Computed values

Q: What does r2SCAN+rVV10 give for polar orthorhombic (Pca21) ZrO2 with La on 6.25% of the cation sites and compensating vacancies on 1.56% of the O sites ((001) film at +3% biaxial strain, one quasi-random Zr30La2O63 cell, single domain, axis 1 the long one and 3 along the polarization as counted from fluorite)?
A: The frozen-ion piezoelectric constant e33 is 0.52 C/m2, the e33^int is -3.11 C/m2 and the C33 (clamped-ion) is 381 GPa.

Task: estimate the r2SCAN + spin-orbit coupling result for Cu2YLiP2 (space group P-3m1) (r2SCAN lattice parameters and atomic positions).
Answer: G/A (ballistic) across (0001) 0.0879 ×10¹⁵ S/m², G/A (ballistic) across (10-10) 0.0816 ×10¹⁵ S/m², G/A (ballistic) across (11-20) 0.0810 ×10¹⁵ S/m² and G/A (ballistic) across (10-11) 0.0810 ×10¹⁵ S/m²

Task: estimate the optB88-vdW//rev-vdW-DF2 result for the reaction Al(dmap)(CH3)2* → Al(CH3)2* + dmap* on Al/Ni-terminated NiAl(110) (dmap: 1-dimethylamino-2-propoxide) (remark: the same calculation in rev-vdW-DF2 missed its lab check; DFT didn't follow the whole path).
Answer: forward barrier E_a,fwd, referenced to the adsorbed reactant 1.33 eV and transition-state energy referenced to the vapor-phase reactant -0.24 eV

Task: estimate the ωB97X-D3(BJ) result for the ligand-exchange pathway from In(CH3)3 + SiH(CH3)3 to InH(CH3)2 + Si(CH3)4 in the gas phase.
Answer: new In–H bond length in the first product 1.74 angstrom, Mayer bond order of the first product's new indium–hydrogen bond 0.93, Hirshfeld partial charge on the In atom of the first product 0.55 e, new Si–C bond length in the second product 1.88 angstrom, Mayer bond order of the new Si-C bond in the second product 1.12 and Hirshfeld atomic charge of Si in the second reaction product 0.39 e

Task: estimate the r2SCAN-D4//ωB97X-D3(BJ) result for gaseous ReBr3⁻ (sextet, anion of: rhenium tribromide).
Answer: electronic energy of the quartet relative to the sextet 0.22 eV

Q: What does optB88-vdW//rev-vdW-DF2 give for MoF5(ads) on Mo(321) (remark: the same calculation in rev-vdW-DF2 missed its lab check on binding energies; some starts fell apart, so it may be short-lived)?
A: The G_ads (harmonic), 10 Pa, 200 °C is -3.33 eV, the G_ads (harmonic), 10 Pa, 300 °C is -3.04 eV and the G_ads (harmonic), 10 Pa, 400 °C is -2.74 eV.

Q: What does rev-vdW-DF2 give for the band of the N-H stretch of weakly hydrogen-bonded NH2 bonded to Hf and Si (the higher in wavenumber of 2 such; one mode per cell) at the reacting site after the step N-HfCl3* + NH3 → N-HfCl2(NH2)* + HCl (earlier: HfCl4 binds at N-H and loses Cl as HCl) on β-Si3N4(0001) (NH2: 6.0 nm⁻², NH: 6.0 nm⁻²) (supercell cross-section 1.5 nm²) (remark: the product may have lower forms)?
A: The avg. bond length (stretching bonds) is 1.025 angstrom.

Task: estimate the r2SCAN-D4//ωB97X-D3(BJ) result for the reaction CHF=CH(g) → C2HF(g) + H(g) (parent molecule: 2-fluorovinyl radical) (remark: not checked against measurements).
Answer: D_0 2.32 eV

Q: What does LC-ωPBE-D3(BJ)/SMD//B3LYP-D4 give for the aqueous reaction H3PO4 + H10O7Si5 (SMILES O[Si]1(O)O[SiH2]O[SiH2]O[SiH2]O[SiH2]O1) → Si(OH)2(OP(O)(OH)2)(OSiH2OSiH2OSiH2OSiH2OH) (1 mol dm⁻³ in pure water, undissociated forms, no explicit solvent) (remark: checked against only a few measurements)?
A: The free-energy change ΔG from reactants to products at 25 °C is 16.2 kJ mol⁻¹.

Task: estimate the rev-vdW-DF2 result for an ordered monolayer of the thiol C8H18S (R-SH → RS* + ½ H2, R = octyl) on bare Ag(111) substrate (5.56 molecules/nm², 2 per cell) (remark: this kind of calculation missed its lab check; without the metal adatoms that real thiolates bind).
Answer: monolayer thickness d between the uppermost atoms of the uncoated substrate and of the molecules, neglecting H 12.0 angstrom

Task: estimate the r²SCAN result for the 13 O atoms (those within 4 Å of the defect) at an O vacancy (charge +2; the missing O was bonded to 3 In and 1 Zn; nearest metals In at 2.2 Å, In at 2.4 Å, In at 2.8 Å, In at 3.3 Å and Zn at 3.5 Å) in amorphous InGaZnO4 of low density (5.53 g/cm³) (remark: not checked against measurements; a learned potential made the glass; includes a lasting rearrangement of the glass; without the cell's charged background, about 0.2 eV higher per unit of positive charge).
Answer: mean initial-state chemical shift in O 1s binding energy with respect to the same sites in the defect-free host 0.02 eV

Task: estimate the rev-vdW-DF2 result for CHCHCH(O)CHCCC(ads) on Ru(10-11) (remark: this method missed its lab check).
Answer: formation energy w.r.t. CH4(g) + H2O(g) + H2(g) 6.86 eV

Task: estimate the ωB97X-D3(BJ) result for gaseous SiHF2Br⁻ (doublet, anion of: bromodifluorosilane).
Answer: R_Si–H 1.498 angstrom, distance from the Si centre to the nearest ligand F atom 1.636 angstrom, longest Si(center)–F(ligand) distance 1.676 angstrom, R_Si–Br 2.571 angstrom, smallest Br–Si–F bond angle 93 degrees and widest angle at silicon between Si–Br and Si–F bonds 163 degrees

Task: estimate the rev-vdW-DF2 result for an ordered monolayer of the alcohol C18H38O (R-OH → RO* + ½ H2, R = octadecyl) on bare W(110) substrate (4.04 molecules/nm², 2 per cell) (remark: this kind of calculation missed its lab check; such tilts were far too large).
Answer: tail tilt ⟨θ⟩ from the surface normal 45.5 degrees

Task: estimate the HSE06 ΔSCF result for the mean line of the regular O atoms inside the amorphous HfO2 in a stack of HfO2/SiO2/Si(110) (remark: one small model of the interface; includes this model's interface dipole).
Answer: O 1s core-level shift relative to the mean binding energy inside the amorphous SiO2 on the channel's top face -1.73 eV

Task: estimate the r²SCAN result for sphalerite-structure GaN:Sc (50 at.% of cations) (cell and ions relaxed to zero stress, single Ga24Sc24N48 SQS cell) (remark: not checked against measurements).
Answer: total energy relative to the wurtzite structure 103.7 meV per formula unit

Task: estimate the r²SCAN result for the H interstitial neighboring O-site C in α-Al2O3 (charge +1, C1 symmetry, atom: the defect's H, with 1 C and 2 Al as neighbours).
Answer: Einstein frequency along the stiffest axis (all other atoms fixed) 3093 1/cm, single-atom vibrational frequency along the axis of intermediate stiffness with all other atoms frozen 1200 1/cm and Einstein wavenumber along the softest principal axis (all other atoms fixed) 1053 1/cm

Q: What does r2SCAN + spin-orbit coupling + Boltzmann transport with a constant mean free path give for Re2Hf (space group P63/mmc) (r2SCAN lattice parameters and atomic positions) (remark: not checked against measurements)?
A: The three-axis average of the transverse orbital MR at a field-mean free path product of 100 T nm is 1.1 %, the three-axis average of the transverse orbital MR at a field-mean free path product of 1000 T nm is 38 %, the orbital Δρ_∥/ρ_0 averaged over three axes at Bℓ = 100 T·nm is 0.30 % and the orbital Δρ_∥/ρ_0 averaged over three axes at Bℓ = 1000 T·nm is 6.8 %.

Q: What does r2SCAN + spin-orbit coupling give for Pd5InSe (space group P4/mmm) (r2SCAN structure)?
A: The ρ₀λ product along a (constant mean free path approximation) is 19.5 ×10⁻¹⁶ Ω m², the c-axis ρ₀λ figure of merit in the constant-mean-free-path approximation is 18.6 ×10⁻¹⁶ Ω m² and the ρλ product (constant mean free path, from the direction-averaged conductivity) is 19.2 ×10⁻¹⁶ Ω m².

Q: What does r2SCAN-D4/SMD//B3LYP-D4 give for Si(OH)2F–CH3 + HF (aqueous Si–C cleavage, low-k organosilicate cluster model) (3 additional explicit H₂O, etchant at 1 mol L⁻¹, associative reaction path) (remark: this method missed its lab check; the change with temperature is unreliable)?
A: The log10 of the reaction rate per bond in 1/s from the Eyring equation at 80 °C with 1 M etchant is -8.4.

Q: What does ωB97X-D3(BJ) give for the pre-reaction complex for the gas-phase abstraction reaction AlH(CH3)2 + OH → Al(CH3)2 + H2O (total electron spin 1/2)?
A: The Al–H distance (bond broken in the reaction) is 1.60 angstrom, the MBO(Al–H) for the bond broken during the reaction is 0.94, the r_O–H (bond formed during the reaction) is 2.84 angstrom and the Mayer bond order of the new O–H bond made by the reaction is 0.00.

Q: What does RPBE-D3//r2SCAN+rVV10 give for HfCp2Me2 adsorbed on amorphous SiO2 with 4.1 Si-CH3 per nm² (coverage 0.69 per nm², intact) (remark: not checked against measurements; one small patch, and a learned potential made the glass)?
A: The adsorption energy, defined as E(adsorbate/surface) − E(surface) − E(free adsorbate) is -0.68 eV.

Q: What does r2SCAN ΔSCF on r2SCAN+rVV10 geometries give for a C atom (bonded to 3 H and Si; one of 3 alike) of intact adsorbed SiMe3(OH) on bare RuAl(110) surface (coverage = 1.00/nm2) (remark: not checked against measurements; the hole is probably overscreened in this small cell; a charge-transfer final state, so the main line may lie higher)?
A: The core-level C 1s binding-energy shift (relative to C bonded to 3 H and Si in gaseous SiMe3(OH), after adding the adsorbate-free surface's work function) is 0.16 eV and the final-state (screening) part of the C 1s shift (relative to C bonded to 3 H and Si in gaseous SiMe3(OH), after adding the adsorbate-free surface's work function) is -1.09 eV.

Task: estimate the PBE0-D3(BJ)/SMD//B3LYP-D4 with 12 explicit outer waters result for the aqueous-phase conversion of [In(H2O)6]³⁺ to [In(C6H4NO2)(H2O)4]²⁺ by uptake of C6H4NO2⁻ and loss of 2 H2O (ligand, in any protonation state: picolinate) (remark: the same calculation in ωB97M-V/SMD missed its lab check; the method's mean absolute error on like measurements is 2.2 log units).
Answer: binding constant expressed as log10 K at 25 °C 11.2

Task: estimate the rev-vdW-DF2 result for OSiO on Ni/Si-terminated NiSi(111).
Answer: d_min(O–Si), adsorbate O to surface Si 1.67 angstrom, shortest Si-Si bond length at the adsorbate/surface interface 2.53 angstrom and intramolecular O–Si bond length of the adsorbed species 1.70 angstrom

Task: estimate the ωB97M-V//r2SCAN+rVV10 result for the reaction C6H6N* + H* → aniline at a full inhibitor layer of aniline (bound by aniline + OH* → C6H6N* + H2O; 2.3 per nm²) on hydroxylated m-ZrO2(-111) slab carrying 4.5 bridging OH per nm² (simulation cell cross-section 1.33 nm²) (remark: r2SCAN+rVV10 missed its lab check on layers' densities and losses).
Answer: ΔE‡ 0.44 eV, ΔE_rxn to the adsorbed products -0.10 eV, E_rxn, separated final state 1.77 eV and product desorption energy 1.87 eV

Q: What does LAK give for In2AuNa (space group Cmcm) (after r2SCAN structural relaxation, unit cell with a < c < b)?
A: The ρ₀λ product along a (constant mean free path approximation) is 16.3 ×10⁻¹⁶ Ω m², the resistivity–mean free path product for transport along b, constant-λ approximation is 29.4 ×10⁻¹⁶ Ω m², the c-axis ρ₀λ figure of merit in the constant-mean-free-path approximation is 16.0 ×10⁻¹⁶ Ω m² and the ρλ product (constant mean free path, from the direction-averaged conductivity) is 19.0 ×10⁻¹⁶ Ω m².

Task: estimate the GGA-PBEsol result for Pca2₁ ZrO2 with 3.12% Ca on cation sites, compensated by vacancies on 1.56% of O sites (uniform switching through the tetragonal structure, (001) film, ε_biax = -1%, one quasirandom Zr31CaO63 cell) (remark: the same calculation in r2SCAN+rVV10 missed its lab check; real films switch at far lower fields).
Answer: theoretical intrinsic coercivity from the steepest slope of the polarization-reversal path, forward 7.7 MV/cm and E_c,int from the path's maximum slope, backward direction 5.7 MV/cm

Task: estimate the LAK on r2SCAN geometries result for SiGe:Ga (F-43m, [Ga] = 1.5×10²¹ cm⁻³, 6.25% of the Ge sublattice) (ordered alloy, neutral dopants in a periodic supercell, undoped r2SCAN lattice parameters, without SOC) (remark: not checked against measurements).
Answer: depth of the Fermi level below the VBM 0.416 eV and conduction band minimum relative to the Fermi level 1.452 eV

Q: What does r2SCAN+rVV10 on rescaled rev-vdW-DF2 geometries give for a single W-for-Si substitution in the top atomic layer of the Si-terminated (112) facet of tetragonal-phase MoSi2 (remark: the same calculation in rev-vdW-DF2 missed its lab check on pure metals)?
A: The ΔE_sub (W from W(s), Si to Si(s)) is 2.85 eV and the segregation energy relative to the equivalent site 4.4 Å below the surface (negative if this site is favored) is 0.12 eV.

Q: What does HSE give for near-interfacial nitrogen vacancy in the Si3N4/Si(111) system (distance to interface 2 = 1.2 Å, in a-Si3N4, Si coordination number 3) (remark: one site in one model; this method missed its lab check)?
A: The energy of the +1/0 charge transition level above the valence-band maximum of silicon is 0.51 eV, the E_CBM(Si) − ε(+1/0) is 0.62 eV, the (+1/0) charge transition level above the VBM of amorphous Si3N4 is 1.83 eV, the thermodynamic transition level (+1/0), energy below the conduction band minimum of amorphous Si3N4 is 2.62 eV, the energy of the 0/-1 charge transition level above the valence-band maximum of silicon is 1.01 eV and the E_CBM(Si) − ε(0/-1) is 0.12 eV.

Task: estimate the r2SCAN + spin-orbit coupling + Boltzmann transport with a constant mean free path result for Pd5AlI2 (space group I4/mmm) (r2SCAN structure) (remark: the same calculation in r2SCAN missed its lab check; without dispersion, so weakly bound layers or chains may lie too far apart; so anisotropic that a polycrystal's value can lie far from the mean).
Answer: apparent carrier concentration from the magnitude of the mean Hall coefficient at 295 K 2.33 ×10²² cm⁻³ and 295 K Hall mobility per nm of MFP 0.616 cm²/(V s)